Simulation summary

Task: estimate the PBE result for the (100) surface of WRuO4 (Cmmm) (10.2 Å film).
Answer: DOS near EF (about ±0.2 eV) 0.646 states/eV per atom

Task: estimate the SevenNet-0 (machine-learned potential) result for a neutral Se vacancy (next to 2 Mo and 1 W) in WMo3S5Se3 (Pm) (24-atom cell, from the pure elements) (remark: doubtful: it includes the strain energy of another functional's geometry).
Answer: defect formation enthalpy ΔHf 2.22 eV

Q: What does PBEsol give for the (101) surface of Cu2TlS2 (I4/mmm) (3.6 Å film)?
A: The DOS near EF (about ±0.2 eV) is 0.315 states/eV per atom.

Q: What does LDA give for a (0001) slab of Al2S3 (R-3c) (5.4 Å slab)?
A: The conduction band minimum below the vacuum level is 4.20 eV.

Q: What does HSE06 give for a thin film exposing the (110) face of Ba2NbO6Y (slab thickness of about 9 Å)?
A: The calculated energy gap is 3.55 eV.

Task: estimate the PBE result for a neutral Al vacancy in RhAl3 (Pm-3m) (32-atom cell, Rh-rich) (remark: doubtful: it includes the strain energy of another functional's geometry).
Answer: defect formation enthalpy ΔHf -0.47 eV

Task: estimate the HSE06@PBE result for the (11-20) surface of GaAl2As3 (P3m1) (6.0 Å film).
Answer: ionisation energy 5.63 eV

Task: estimate the PBEsol result for a neutral aluminum monovacancy (3-fold site) in Al2CS (R3m) (28-atom supercell, -2% in-plane biaxial strain, (0001)-oriented in the ordered crystal's frame).
Answer: net spin magnetization integrated over the cell 1 Bohr magnetons and maximum atom-resolved spin moment 0.096 Bohr magnetons

Q: What does LDA give for HfO8Ti2Zr (C222)?
A: The D_calc is 5.505 g/cm³, the mean nearest-neighbour distance is 1.964 Å, the a-axis length is 5.453 Å, the b-axis lattice constant is 10.01 Å, the lattice constant c is 5.453 Å and the average distance between Zr and its 6 nearest neighbours is 2.059 Å.

Q: What does SevenNet-l3i5 (machine-learned potential) give for a (11-20) slab of ordered In0.8Ga0.2As (R3m) (4.2 Å slab)?
A: The γ_surf is 0.37 J m-2.

Q: What does r²SCAN give for FeAg (P4/mmm)?
A: The DOS near EF (about ±0.4 eV) is 0.658 states/eV per atom, the electron spin polarization in an energy window around EF is -61.56 % and the maximum atom-resolved spin moment is 3.043 Bohr magnetons.

Task: estimate the PBEsol result for a neutral silver-on-gold antisite defect in AgAuTe4 (P2/c) (24-atom cell, μi = μi(pure element)).
Answer: defect formation enthalpy ΔHf 0.31 eV